compound & space group & theory & compression modulus [GPa] \\
\hline
Y$_{2}$CoIn$_{8}$ & P4/mmm, tetragonal & DFT (r2SCAN) & 65 \\
Y$_{3}$PtIn$_{3}$Si$_{2}$ & P$\bar{6}$2m, hexagonal & DFT (r2SCAN) & 90 \\
Y$_{3}$Au$_{7}$Sn$_{3}$ & P6$_{3}$/m, hexagonal & DFT (r2SCAN) & 95 \\
AgAu$_{5}$Si & P4/mmm, tetragonal & DFT (r2SCAN) & 138 \\
SrPt$_{4}$ZnSb & R$\bar{3}$, rhombohedral & DFT (r2SCAN) & 147 \\
BaRu$_{4}$Ge$_{4}$ & I4/m, tetragonal & DFT (r2SCAN) & 142 \\
Y$_{4}$Ni$_{2}$Zn$_{3}$ & P2/m, monoclinic & DFT (r2SCAN) & 67 \\
AgCr5S8 & P21/m & DFT (r2SCAN) & 65 \\